When ZnSi₂N₂ in Cmc2₁, No. 36 is calculated with r2SCAN meta-GGA, the theoretical band gap is 0.18 eV. When SrLi₂Br₄(11̄0) surface in P1̄, No. 2 is calculated with r2SCAN meta-GGA, the surface energy is 0.15 J/m². We ran r²SCAN+rVV10 on CaBa₂B₂N₄(112̄3) surface in R3̄m, No. 166 (remark: may be polar) and found that its surface energy is 1.20 J/m². We ran r²SCAN+rVV10 on IrBaO₅ in P1̄, No. 2 and found that its net magnetic moment is 0.00 μB per atom. When FeB3 in C2/m is calculated with r2SCAN meta-GGA, the formation energy is -0.09 eV per atom. We ran r2SCAN meta-GGA on the (102) surface of LiNiSn in Pnma (no spin) and found that its surface energy is 0.90 J/m². When Ca₂Sb in I4/mmm, No. 139 is calculated with HSE06 hybrid DFT, the theoretical band gap is 0.43 eV. When Fe14Sn9Sb in Amm2 is calculated with r2SCAN meta-GGA (remark: with most of the surface rearranged), the mean surface energy of the equilibrium shape is 0.56 J/m², the share of the equilibrium shape on its main form of face is 52 %, the flatness of the equilibrium shape is 1.26, the elongation of the equilibrium shape is 2.01, the sphericity of the equilibrium shape is 0.83 and the formation energy of a 5 nm particle is 0.270 eV per atom. We ran r²SCAN+U ΔSCF, scaled to measurement on vaterite LuBO₃ in C2/c, No. 15 and found that its estimated energy of Ce³⁺'s lowest 4f-5d absorption is 3.39 eV. When CuAgO₂(100) surface in C2/m, No. 12 is calculated with r²SCAN+U+rVV10, the work function is 5.98 eV. We ran spin-polarised G0W0@r²SCAN on MnGeO4 in I41md (start: r²SCAN) and found that its margin from the conduction edge up to the lowest empty d level by G0W0 from r2SCAN is 0.00 eV. We ran r²SCAN+U on V₂CuO₆ in C2/c, No. 15 and found that its bulk modulus is 67 GPa. When ZnK₃H₅ in I4/mcm, No. 140 is calculated with derived from HSE06, and from the study of self-trapping (r²SCAN, with the carrier's self-interaction removed), with any spin-orbit correction, the theoretical band gap, with any spin-orbit shift, less the depth of the self-trapped hole's level is 3.38 eV. When IrNi₃As₃Se₅ in P1, No. 1 is calculated with r2SCAN meta-GGA, the theoretical band gap is 0.00 eV. When a Be-on-Al substitution (Be(Al)) in AlZnAsS in R3m, No. 160 is calculated with derived from HSE06, and from the study of a defect (r²SCAN, against HSE06's band edges), the distance of the dopant's acceptor level from the nearer band edge is 0.14 eV. We ran HSE06 hybrid DFT on V₇HfGd₇SiO₃₂ in Fmm2, No. 42 and found that its density is 5.64 g/cm³ and its energy above competing phases is 22 meV/atom. When ZrPa₂N₃(101̄0) surface in P6₃/mmc, No. 194 is calculated with r2SCAN meta-GGA (remark: on (10−10), next to Pa), the barrier to splitting adsorbed N2 in r2SCAN is 0.68 eV, the energy of N2's fragments side by side in r2SCAN is -7.44 eV and the transition-state energy for splitting N2 in r2SCAN is -3.220 eV. We ran r2SCAN meta-GGA on Cr₂GeC MAX phase and found that its formation energy is -0.04 eV per atom. We ran DD-r²SCANH with spin-orbit coupling on SnCdS₂ in R3̄m, No. 166 and found that its excess of the least direct gap over the band gap by DD-r2SCANH is 0.47 eV. We ran the study of doping limits (r²SCAN, against HSE06's band edges) on ordered Li₂MgGe₀.₅Si₁.₅Te₂S₄ in P1, No. 1 and found that its n-type doping limit below the conduction-band bottom is 0.85 eV, its p-type doping limit above the valence-band top is 0.89 eV and its lower doping limit is 0.85 eV. We ran HSEsol on TiTl₂O₃ in Cmc2₁, No. 36 and found that its volume is 16.8 Å³ per atom. When PtCo₄B₃(100) surface in I4/mcm, No. 140 is calculated with r2SCAN meta-GGA, the surface energy is 2.07 J/m². We ran HSE06 hybrid DFT on hexagonal Bi₂Ge₂Te₅ and found that its theoretical least direct gap is 0.91 eV and its theoretical band gap with spin-orbit coupling is 0.00 eV. When Ba₂H₇B in P3m1, No. 156 is calculated with r²SCAN+rVV10, the formation energy is -0.58 eV per atom. When MgC₂O₄ in P2₁/c, No. 14 is calculated with r2SCAN meta-GGA, the net magnetic moment is 0.00 μB per atom. When Al₂Ru₃Si₂ in I4/mmm, No. 139 is calculated with r2SCAN meta-GGA, the volume is 13.1 Å³ per atom. When Ta₂Zn₂NF₁₁ in Cmmm, No. 65 is calculated with r2SCAN meta-GGA, the hole self-trapping energy is 1.51 eV and the depth of the self-trapped hole's level is 3.08 eV. We ran r2SCAN meta-GGA on TiMnN₂ in Pna2₁, No. 33 and found that its volume is 12.2 Å³ per atom. When AlCuPt₂(101) surface in P4/mmm, No. 123 is calculated with r2SCAN meta-GGA, the surface energy is 1.83 J/m². We ran r²SCAN+rVV10 on PtRb₂Ge₂(001) surface in P1̄, No. 2 and found that its surface energy is 0.37 J/m². When Zn₁₂Mo in Im3̄, No. 204 is calculated with r2SCAN meta-GGA, the density is 7.41 g/cm³, the energy above competing phases is 130 meV/atom, the cohesive energy is 1.67 eV/atom and the states at Fermi level is 0.22 per eV per atom. When GaLiO₂ in I4₁/amd, No. 141 is calculated with DD-RSH-CAM with spin-orbit coupling, the theoretical excess of the least direct gap over the band gap by DD-RSH-CAM is 0.25 eV.